Calculated properties

MgAg₂GeS₄ (I4̄, #82) was studied in PET-OMat-S (machine-learned potential), where its wavenumber of the lowest-lying optical phonon at the Brillouin zone centre (negative if imaginary) equals 32.01 cm-1.

Ba₂AuP (R3̄m, #166) was studied in DFT-PBEsol, where its wavenumber of the lowest-lying optical phonon at the Brillouin zone centre (negative if imaginary) equals 56.82 cm-1.

Ti₅AlPb₂ (I4/mcm, #140) was studied in PET-MAD-S 1.6 (machine-learned potential), where its wavenumber of the lowest-lying optical phonon at the Brillouin zone centre (negative if imaginary) equals 55.24 cm-1.

InGa₂Sb₃ (C222₁, #20) was studied in MACE-MPA-0 (machine-learned potential), where its wavenumber of the lowest-lying optical phonon at the Brillouin zone centre (negative if imaginary) equals 31.03 cm-1.

Hf₂CN₄ (P3̄m1, #164) was studied in DFT-PBEsol, where its wavenumber of the lowest-lying optical phonon at the Brillouin zone centre (negative if imaginary) equals 113.7 cm-1.

Co₃PtPd (R3m, #160) was studied in SevenNet-0 (machine-learned potential), where its wavenumber of the lowest-lying optical phonon at the Brillouin zone centre (negative if imaginary) equals 47.81 cm-1.

Ba₃SnN (P6₃/mmc, #194) was studied in DFT-PBEsol, where its wavenumber of the lowest-lying optical phonon at the Brillouin zone centre (negative if imaginary) equals 34.94 cm-1.

Within rVV10, InAlCl₆ (C2, #5) is found to have a wavenumber of the lowest-lying optical phonon at the Brillouin zone centre (negative if imaginary) of 76.20 cm-1.

MgZr₂Sn (I4/mmm, #139) was studied in MACE-MPA-0 (machine-learned potential), where its wavenumber of the lowest-lying optical phonon at the Brillouin zone centre (negative if imaginary) equals 106.1 cm-1.

Within MACE-MPA-0 (machine-learned potential), Cs₂ThH₂S₄ (P1̄, #2) is found to have a wavenumber of the lowest-lying optical phonon at the Brillouin zone centre (negative if imaginary) of 32.99 cm-1.

ScTe₄ (P4/mcc, #124) was studied in DFT-PBEsol, where its wavenumber of the lowest-lying optical phonon at the Brillouin zone centre (negative if imaginary) equals 53.84 cm-1.

CaMgAg5 (I-4m2) was studied in PET-OMat-S (machine-learned potential), where its wavenumber of the lowest-lying optical phonon at the Brillouin zone centre (negative if imaginary) equals 53.33 cm-1.

Pt₈Ag (I4/mmm, #139) was studied in DFT-PBEsol, where its wavenumber of the lowest-lying optical phonon at the Brillouin zone centre (negative if imaginary) equals 19.34 cm-1.

Within PET-OMat-S (machine-learned potential), V₄Au₂CN (P3̄m1, #164) is found to have a wavenumber of the lowest-lying optical phonon at the Brillouin zone centre (negative if imaginary) of 56.72 cm-1.

Within DFT-PBEsol, Mg₃Y₃Cu₂Ga (P6̄2m, #189) is found to have a wavenumber of the lowest-lying optical phonon at the Brillouin zone centre (negative if imaginary) of 88.54 cm-1.

Within DFT-PBEsol, FeRh₂Al₃ (P4/mmm, #123) is found to have a wavenumber of the lowest-lying optical phonon at the Brillouin zone centre (negative if imaginary) of 126.4 cm-1.

RhCoPt₂ (R3̄m, #166) was studied in PET-OMat-S (machine-learned potential), where its wavenumber of the lowest-lying optical phonon at the Brillouin zone centre (negative if imaginary) equals 59.74 cm-1.

Within PET-OMat-S (machine-learned potential), SrAg₃Ga₂ (C2/m, #12) is found to have a wavenumber of the lowest-lying optical phonon at the Brillouin zone centre (negative if imaginary) of 40.38 cm-1.

Within PET-OMat-S (machine-learned potential), W₂Ga₂Al₇ (C2/m, #12) is found to have a wavenumber of the lowest-lying optical phonon at the Brillouin zone centre (negative if imaginary) of 70.36 cm-1.

AgCu₆ (Immm, #71) was studied in EAM (force field), where its wavenumber of the lowest-lying optical phonon at the Brillouin zone centre (negative if imaginary) equals 65.72 cm-1.

Cd₃Zn₂Se₂Te₃ (R3m, #160) was studied in Stillinger-Weber (force field), where its wavenumber of the lowest-lying optical phonon at the Brillouin zone centre (negative if imaginary) equals 34.34 cm-1.

La2PdGa10 (I4/mmm) was studied in DFT-PBEsol, where its wavenumber of the lowest-lying optical phonon at the Brillouin zone centre (negative if imaginary) equals 44.44 cm-1.

Within MACE-MPA-0 (machine-learned potential), VMn2Co (Fm-3m) is found to have a wavenumber of the lowest-lying optical phonon at the Brillouin zone centre (negative if imaginary) of 163.5 cm-1.

Au₃In₄Bi₃ (P3m1, #156) was studied in DFT-PBEsol, where its wavenumber of the lowest-lying optical phonon at the Brillouin zone centre (negative if imaginary) equals 21.99 cm-1.